{"compound": "diamond cubic Si", "space_group": "Fd-3m", "system": "Tl on Si's site, charge 0, spin 1/2, about C3v symmetry, nucleus: Si with 3 Si at 2.33 Å and 1 Tl at 2.64 Å, with the most spin", "method": "HSE06", "remark": "probably depends on the cell's size", "site spin magnetisation (Voronoi-cell integration) [electrons]": 0.215, "PAW-sphere s spin population of the atom [electrons]": 0.006, "PAW-sphere p spin population of the atom [electrons]": 0.085, "d-projected spin magnetization within the atom's PAW sphere [electrons]": 0.002}